Calculated properties

| crystal | system | functional | remark | result |
|---|---|---|---|---|
| CH₃OH* on W(110) | - | detailed balance with unit sticking on optB88-vdW//rev-vdW-DF2 | the same calculation in rev-vdW-DF2 missed its lab check on binding energies | log10 k_des (s⁻¹) at 200 °C 7.0; log10 k_des (s⁻¹) at 300 °C 8.5; log10 k_des (s⁻¹) at 400 °C 9.6 |
| non-crystalline Al₂SiO₅ | reaction Si-O + H2O → Si-OH + H-O of one molecule with one Si-O bond, representative scissile bond of 1.6 Å, attacked Si center 4-fold coordinated by O, departing O 2-fold by Si with a bond angle of 137° | r2SCAN on r2SCAN+rVV10 geometries | the same calculation in r2SCAN+rVV10 missed its lab check on reaction energies; a learned potential made the glass; other bonds change too; the search is unsure in glasses with a metal; the attacked bond doesn't fully break | ΔrE relative to the infinitely separated molecule and glass, negative if exoergic 1.00 eV |
| Ni at the coincidence interface of Mo(110) with Ti-terminated TiN(111) | one solute atom per 0.98 nm², matched at 14:13 surface cells, rotated by 0.8°, TiN strained by 0.2% and -2.7% | RPBE | the same calculation in r2SCAN missed its lab check; an idealized interface, with no sites tried inside the TiN | change in ideal work of separation per segregant atom, Rice-Wang thermodynamic model, segregant on the TiN fracture surface (negative if embrittling) -0.34 eV |
| otherwise H-covered diamond(111) | reaction CH3* → CH2* + H* (decomposition of an adsorbed fragment; the group's H moves to a surface C atom that is two bonds from its site) at two neighbouring top atoms (C-CH3 and bare C), 0.88 nm² cell | RPBE//r2SCAN+rVV10 | not checked against measurements | reaction energy 0.11 eV |